compound	case	method	remark	free-surface segregation energy from a substitutional site in bulk Ru (negative if bound) (solute at its most stable site on either fracture surface) [eV]
Ta at the Σ13 (31-40)[0001] symmetric tilt grain boundary in hcp Ru	one solute atom per 0.83 nm²	r2SCAN	not checked against measurements; the host has moments that may be an artifact	-0.46